Computed values

compound; space group; case; functional; WF [eV]
orthorhombic ordered W₀.₅Mo₀.₅Ge₀.₅Si₁.₅; Cmcm; (010)-oriented surface, 11.9 Å thin film; DFT (r2SCAN); 4.5
RuZn4; I4/m; (110) surface, 13.2 Å film; DFT (r2SCAN); 3.5
tetragonal Ti₂As; I4/mmm; (001)-oriented surface, 14.1 Å thin film; DFT (LDA); 3.5
CuIr; -; film, in (110) orientation,, film thickness ca. 8 Å, Miller indices {110} in the underlying tetragonal lattice, Ru substitution at the outermost Cu positions; hybrid DFT (HSE06); 5.6
LaScAl2; P4/mmm; (110) surface, 5.0 Å film; MGGAC; 2.9
Ca8Rh; Fm-3m; (111) surface, 19.1 Å film; DFT-PBEsol; 2.8
MgAgCu; P4/nmm; (001) surface, 10.0 Å film; DFT (r2SCAN); 4.0
tetragonal Cu₇Ag₃; P4/mmm; (110)-oriented surface, 6.0 Å thin film; DFT (r2SCAN); 4.6
ScMoC2; -; (11-20) film, about 8 Å thick (on the ordered crystal's own axes); DFT (r2SCAN); 3.6
orthorhombic Si₂Se; Cmcm; nanosheet, 3L; rVV10; 4.7
rhombohedral AlCu₂Ni; R3m; (11-20)-oriented surface, 5.2 Å thin film; hybrid DFT (HSE06); 4.0
cubic PtCoSi; F-43m; (110)-oriented surface, 7.7 Å thin film; DFT-PBEsol; 4.9